Simulation summary

Within vdW-DF-C09, La$_2$IrAg (space group P2$_1$/m) is found to have a DOS within ~0.4 eV of E$_F$ of 0.718 states/eV per atom. TiTaWAl (space group P4mm) was studied in LDA, where its DOS within ~0.2 eV of E$_F$ equals 0.582 states/eV per atom and its average electron speed at the Fermi level equals 2.789 10⁵ m/s. Within GGA-PBEsol, MgAl$_2$Se$_4$ (space group I-42m) (ε$_{biax}$ = +1.5% in the (001) plane) is found to have an atomic volume of 25.1 A^3/atom. Within PET-MAD-S 1.6 (machine-learned potential), MoRu (space group Pmmn) is found to have an atomic volume of 14.6 A^3/atom. TiSTe (space group P-3m1) was studied in r2SCAN+rVV10, where its crystal density equals 5.015 g/cm^3, its average nearest-neighbour interatomic distance equals 2.598 angstrom, its lattice parameter along the a axis equals 3.562 angstrom, its unit-cell parameter c equals 12.51 angstrom and its ⟨d⟩ from the Ti site to its 6 NNs equals 2.598 angstrom. Cd$_5$SSe$_4$ (space group R3m) was studied in r2SCANh, where its atomic volume equals 28.0 A^3/atom. Within r²SCAN, RbMgP$_3$O$_6$ (space group R3) (remark: without LO-TO splitting) is found to have a highest optical phonon frequency at Γ of 1087 cm⁻¹. Within GGA-PBEsol, SrMnGe (space group P4/nmm) is found to have a crystal density of 5.022 g/cm^3. Within optB88-vdW, Hf$_3$ZrCl$_8$ (space group R3m) is found to have a ΔE$_f$ of -1.83 eV atom⁻¹. Within r2SCAN-L, Zn2Si2P2SbAs (space group C2) is found to have a ΔE$_f$ of -0.20 eV atom⁻¹. CsKCaBrI$_3$ (space group Imm2) (using the CsRbCaBrI$_3$ cell parameters) was studied in r²SCAN (remark: without LO-TO splitting), where its highest optical phonon frequency at Γ equals 214 cm⁻¹. Within r2SCANh, K$_2$InF$_5$ (space group P4/mmm) is found to have a computed electronic band gap of 6.60 eV. Within r²SCAN, Ag2Ga2SeSTe2 (space group C2, No. 5) (+0.5% biaxial strain in the (001) plane) is found to have a computed smallest valence-to-conduction band gap at the same k-point of 0.979 eV. Within HSEsol+SOC, Zr$_3$TiO (space group Pm-3m) is found to have a computed electronic band gap of 0.00 eV. Within PET-MAD-S 1.6 (machine-learned potential), KBrCl$_2$ (space group R-3m) is found to have a ΔE$_f$ of -1.23 eV atom⁻¹. SrHfO3 (space group R-3c) was studied in r²SCAN, where its static ε$_r$ equals 49.9. When SrHfO3 (Pnma) is measured, the static permittivity is 31 (ceramic, at 1 MHz). NaAlGeO4 (space group I-4) (on the lattice of NaGaGeO4) was studied in r²SCAN, where its lowest zone-centre optic mode frequency (negative when imaginary) equals 118.9 cm⁻¹, its mean clamped-ion dielectric constant equals 2.486, its mean long-wavelength refractive index equals 1.577 and its Δn (n$_e$ − n$_o$) equals 0.009. Within GGA-PBEsol, BeZn2Te3 (space group Imm2) is found to have an atomic volume of 25.8 A^3/atom. Ag$_3$Cd$_2$BiO$_6$ (space group C2/m) (ε$_{biax}$ = -1% in the (010) plane) was studied in mBEEF, where its atomic volume equals 16.0 A^3/atom. LaN (lanthanum nitride) (space group P6$_3$/mmc) (using the YN cell parameters) was studied in HSE06, where its DOS within ~0.2 eV of E$_F$ equals 0.070 states/eV per atom. SrAu$_4$In (space group F-43m) was studied in GGA-PBEsol, where its lowest zone-centre optic mode frequency (negative when imaginary) equals 22.31 cm⁻¹, its electron-phonon interaction constant lambda equals 1.085 and its electronic MFP λ$_e$ (T = 300 K) equals 2.437 nm. Within TASK, Cd$_2$AsP$_3$ (space group C2) is found to have a harmonic average of the effective mass of holes over crystal directions of 0.597 m_0. RuPtZnAl (space group F-43m) was studied in revTPSS, where its DOS within ~0.2 eV of E$_F$ equals 0.288 states/eV per atom and its average electron speed at the Fermi level equals 7.926 10⁵ m/s. Within MACE-MPA-0 (machine-learned potential), Mg$_2$CdZnSe$_4$ (space group Cm) (ε$_{biax}$ = -0.8% in the (001) plane) is found to have an atomic volume of 26.9 A^3/atom. CsLiHgTe$_2$ (space group Cmme) was studied in r²SCAN, where its lattice parameter along the a axis equals 6.728 angstrom, its unit cell dimension b equals 15.91 angstrom, its unit-cell parameter c equals 6.932 angstrom, its crystal density equals 5.333 g/cm^3, its average nearest-neighbour interatomic distance equals 2.963 angstrom and its average nearest-neighbor distance around Cs (CN = 16) equals 4.323 angstrom. Within GGA-PBEsol, CaMgSi$_2$P$_4$ (space group I-4) is found to have a computed electronic band gap of 1.00 eV. rhombohedral perovskite potassium niobium oxide (ε$_{biax}$ = +1.6% in the (11-20) plane) was studied in r²SCAN, where its lowest zone-centre optic mode frequency (negative when imaginary) equals 170.1 cm⁻¹, its orientation-averaged phonon thermal conductivity at 300 K equals 8.362 W/m·K, its κ$_L$ (⊥ c, 300 K) equals 8.777 W/m·K, its phonon thermal conductivity along the c-axis at 300 K equals 7.532 W/m·K and its average κ$_L$ at 300 K (isotopically pure) equals 8.408 W/m·K. Experimentally, unstrained KNbO3 (orthorhombic, Amm2) has a thermal conductivity of 4 W/(m K). Within optB88-vdW, BaCaAu$_4$Si$_4$ (space group Cmmm) (remark: doubtful: it includes the strain energy of another functional's geometry) is found to have a formation energy referenced to the I4/mmm phases of CaAu$_2$Si$_2$ and BaAu$_2$Si$_2$ of 15.87 meV/atom. Within SevenNet-0+D3(BJ) (machine-learned potential), Mg2C (space group Fm-3m) (+3% biaxial strain in the (001) plane, other dimensions held) is found to have a ΔE vs. the undeformed cell of 23.80 meV/atom and an average in-plane stress (σ$_{xx}$ + σ$_{yy}$)/2 (tensile > 0) of 9.184 GPa. GeSbTe$_3$ (space group P2$_1$/m) was studied in HSE06, where its computed electronic band gap equals 0.00 eV. Within HSE06+D3, In$_2$TeSe (space group Cm) (uniaxial strain ε = +3% along [010]) is found to have a lattice parameter along the a axis of 11.66 angstrom, a unit cell dimension b of 4.348 angstrom, a unit-cell parameter c of 5.188 angstrom, a crystal density of 5.791 g/cm^3, an average nearest-neighbour interatomic distance of 2.730 angstrom and a minimum first-shell distance around In of 2.675 angstrom. ScSeF (space group C2/m) was studied in MACE-MPA-0+D3(BJ) (machine-learned potential), where its lowest zone-centre optic mode frequency (negative when imaginary) equals 86.94 cm⁻¹.